Computed values

| Compound | Case | Method | Remark | IR intensity per cell with the field normal to the surface [km/mol] |
|---|---|---|---|---|
| bare Ge(001)-2×1 | band of the symmetric As-H stretch of AsH2 bonded to Ge (one mode per cell) at the reacting site after the step AsH3(g) → AsH2* + H* (at the two atoms of one dimer (bare Ge and bare Ge)), 2.6 nm² cell | rev-vdW-DF2 | not checked against measurements; the product may have lower forms | 0.4 |